formula  system  functional  remark  N 1s chemical shift referenced to the nitrogen atom bonded to 3 H in the free NH3 molecule [eV]
am-SiO2 with a surface concentration of 4.1 Si-CH3 moieties per nm²  N atom (in NO; bonded to O, and to C of the surface) of reacted NO (turned into CH3NO (with CH3 from the slab, on Si)), at a coverage of 0.69/nm²  HSE06 ΔSCF on r²SCAN+rVV10 geometries  not checked against measurements; one small patch, and a learned potential made the glass; other products may be lower; less sure, as electrons probably drifted into a level that the hole pulls down; about the mean of a spin-split line  0.67